transition-state theory on HSE06-D3(BJ)//r²SCAN+rVV10 run on a-SiO2 (4.1 OH/nm²), reaction O-H* + IMe → O* and (IMe·H)* (IMe = 1,3-dimethylimidazol-2-ylidene), lateral cell area 1.45 nm², under 10 Pa of gas (remark: r2SCAN+rVV10 missed its lab check on sticking probabilities; no saddle was found; one patch of a glass that a learned potential made; the product can fall back, so it assumes a further step that takes 1 s; the reference surface relaxed to a lower form; the slab has a lower form) finished: log10 of the net rate per site in s⁻¹ at 150 °C, ignoring competing reactions = 4.4, log10 of the net rate per site in s⁻¹ at 250 °C, ignoring competing reactions = 4.4, log10 of the net rate per site in s⁻¹ at 350 °C, ignoring competing reactions = 3.3, log10 of the net rate per site in s⁻¹ at 450 °C, ignoring competing reactions = 1.0
transition-state theory on rev-vdW-DF2//r²SCAN+rVV10 run on amorphous Si3N4 with 4.3 NH2 and 4.3 NH per nm², reaction [C11H19O2]* + Ru(tmm)(CO)3 → [C11H19O2]Ru(tmm)(CO)2* + CO (Ru(tmm)(CO)3 = tricarbonyl(trimethylenemethane)ruthenium) at a full inhibitor layer of 2,2,6,6-tetramethyl-3,5-heptanedione (enol) (bound by Hthd + NH2* → C11H19O2* + NH3; 1.7 per nm²), less one molecule per cell,, 1.16 nm² cell, gas at 10 Pa (remark: not checked against measurements; an unconfirmed saddle; its edge-sharing tetrahedra may be unusually reactive; one patch of a glass that a learned potential made; the reference layer relaxed to a lower form; the slab has a lower form; with estimated vibrations) finished: log10 of the net rate per site in s⁻¹ at 150 °C, ignoring competing reactions = -19.7, log10 of the net rate per site in s⁻¹ at 250 °C, ignoring competing reactions = -16.0, log10 of the net rate per site in s⁻¹ at 350 °C, ignoring competing reactions = -13.4
transition-state theory on r²SCAN+rVV10 run on clean ruthenium (0001) surface, reaction [C7H5O]* + Ru(tmm)(CO)3 → [C7H5O]Ru(tmm)(CO)2* + CO (Ru(tmm)(CO)3 = tricarbonyl(trimethylenemethane)ruthenium) at a full inhibitor layer of benzaldehyde (bound by benzaldehyde → C7H5O* + ½ H2; 2.5 per nm²), less one molecule per cell,, lateral cell area 1.57 nm², under 10 Pa of gas (remark: not checked against measurements; with estimated vibrations) finished: log10 of the net rate per site in s⁻¹ at 150 °C, ignoring competing reactions = -12.2, log10 of the net rate per site in s⁻¹ at 250 °C, ignoring competing reactions = -10.1, log10 of the net rate per site in s⁻¹ at 350 °C, ignoring competing reactions = -8.7